* V2MoWPd8 in I4/mmm: OFR2 density of states within about 0.4 eV of the Fermi level 0.874 states/eV per atom
* ZrMoSe4 in Cm, monoclinic, isolated sheet, 2 monolayers: HSE06+D3(BJ) theoretical smallest direct gap 0.765 eV
* Ti6Cu4In3Pb3 in Amm2, orthorhombic: PBEsol density of states within about 0.4 eV of the Fermi level 0.746 states/eV per atom
* (001) Cr3Co surface in Cmcm, orthorhombic, 8.0 Å thin film: PBEsol+DMFT largest lasting moment of a d shell in the paramagnet 1.627 μB, largest instantaneous moment of a d shell 2.675 μB, mass enhancement of the quasiparticles 2.189